Calculated properties

crystal & case & functional & remark & result \\
\hline
reaction CCO* → CO* + C* on Ir(111) precovered with 3.9 CO per nm² & supercell area of 1.03 nm² & RPBE//rev-vdW-DF2 & - & activation energy (E$_a$) relative to the adsorbed reactant state 0.71 eV; E$_a$ of the reverse step, with the products adsorbed apart as the reference 1.14 eV; E$_{TS}$(covered) − E$_{TS}$(clean), both relative to the gas phase 0.50 eV \\
surface reaction Al(CH$_2$CHCH$_2$)(CH$_3$)_ads → Al(CH$_3$)_ads + CH$_2$CHCH$_2$_ads at the Al/Rh-terminated (110) surface of RhAl & - & r2SCAN+rVV10//rev-vdW-DF2 & the same calculation in rev-vdW-DF2 missed its lab check & activation energy (E$_a$) relative to the adsorbed reactant state 0.09 eV \\
CH$_3$C(CH$_3$)CH$_3$* dissociation to CH$_3$C(CH$_2$)CH$_3$* + H* at the (0001) surface of ruthenium & - & rev-vdW-DF2 & this method missed its lab check; the saddle is mainly another motion than the bond's breaking & activation energy (E$_a$) relative to the adsorbed reactant state 0.37 eV \\
reaction Al(CH3)(Cp)* → Al(Cp)* + CH3* on Al/Sc-terminated Al3Sc(111) & - & optB88-vdW//rev-vdW-DF2 & the same calculation in rev-vdW-DF2 missed its lab check & activation energy (E$_a$) relative to the adsorbed reactant state 0.73 eV \\
decomposition of adsorbed MoO$_2$Cl$_2$ to adsorbed MoO$_2$Cl and adsorbed Cl on the silicon-terminated (10-11) face of hexagonal MoSi$_2$ & - & optB88-vdW//rev-vdW-DF2 & the same calculation in rev-vdW-DF2 missed its lab check & activation energy (E$_a$) relative to the adsorbed reactant state 0.17 eV; apparent activation energy relative to the gas-phase reactant -3.15 eV \\
elementary step NH$_2$NH* → NH$_2$N* + H* on β-Mo$_2$N(001) (Mo/N termination) & - & optB88-vdW//rev-vdW-DF2 & the same calculation in rev-vdW-DF2 missed its lab check & activation energy (E$_a$) relative to the adsorbed reactant state 1.30 eV \\
elementary step CH$_3$NCCH$_2$* + * → CH$_2$CNCH$_2$* + H* on NiSi$_2$(111) with Si termination & - & rev-vdW-DF2 & this method missed its lab check & activation energy (E$_a$) relative to the adsorbed reactant state 1.15 eV; apparent activation energy relative to the gas-phase reactant -0.98 eV \\
reaction Ru(tmm)(CO)3* → Ru(tmm)(CO)2* + CO* on Ru/Si-terminated CsCl-type RuSi(110) & tmm: trimethylenemethane & RPBE//rev-vdW-DF2 & the saddle is mainly another motion than the bond's breaking; the reactant is unbound in this method, so this means little & activation energy (E$_a$) relative to the adsorbed reactant state 1.40 eV \\
elementary step SiCl$_3$CH$_2$CHCH$_2$* → CH$_2$CHCH$_2$* + SiCl$_3$* on Si-terminated PtSi(011) (b < a < c setting) & - & RPBE//rev-vdW-DF2 & a lower path, on which other bonds change too, may exist & activation energy (E$_a$) relative to the adsorbed reactant state 1.65 eV; apparent activation energy relative to the gas-phase reactant 0.91 eV \\
CHCHC* dissociation into CHC* and CH* on O-precovered Rh(111) (7.9 O/nm²) & supercell area of 1.01 nm² & RPBE//rev-vdW-DF2 & the layer rearranges into a higher form than its reference, and a lower one may exist; the search may have missed a lower arrangement of the layer & activation energy (E$_a$) relative to the adsorbed reactant state 1.53 eV; E$_a$ of the reverse step, with the products adsorbed apart as the reference 1.05 eV; E$_{TS}$(covered) − E$_{TS}$(clean), both relative to the gas phase 2.14 eV \\
CCCCC(ads) → CCCC(ads) + C(ads) on Si-terminated CoSi$_2$(111) & - & r2SCAN+rVV10//rev-vdW-DF2 & the same calculation in rev-vdW-DF2 missed its lab check; the surface itself rearranges; the barrier may be far too high, as the path may not begin at the reactant's lowest pose & activation energy (E$_a$) relative to the adsorbed reactant state 1.38 eV \\
the reaction Ti(NH2)CpCl3* → TiCpCl3* + NH2* on N/Ti-terminated TiN(100) & - & r2SCAN+rVV10//rev-vdW-DF2 & the same calculation in rev-vdW-DF2 missed its lab check & activation energy (E$_a$) relative to the adsorbed reactant state 1.40 eV \\
SiHI$_3$(ads) → SiI$_3$(ads) + H(ads) on NiSi(111) with mixed Ni/Si termination & - & optB88-vdW//rev-vdW-DF2 & the same calculation in rev-vdW-DF2 missed its lab check; further bonds break past the saddle & activation energy (E$_a$) relative to the adsorbed reactant state 0.12 eV; apparent activation energy relative to the gas-phase reactant -0.74 eV \\
CH$_3$CHC* dissociation to CH$_2$CHC* + H* at the (110) surface of molybdenum & - & rev-vdW-DF2 & this method missed its lab check & activation energy (E$_a$) relative to the adsorbed reactant state 0.34 eV \\
elementary step AlBrCl* + * → AlBr* + Cl* on Al$_3$Ta(110) with Al termination & - & r2SCAN+rVV10//rev-vdW-DF2 & the same calculation in rev-vdW-DF2 missed its lab check; the top lies below the separated reactants or products & activation energy (E$_a$) relative to the adsorbed reactant state 0.58 eV \\
reaction iPr-amd* → CH3CH(CH3)NC(CH3)NC(CH3)CH3* + H* on Co/Si-terminated CoSi(100) & iPr-amd: N,N'-diisopropylacetamidinate & rev-vdW-DF2 & this method missed its lab check & activation energy (E$_a$) relative to the adsorbed reactant state 0.89 eV \\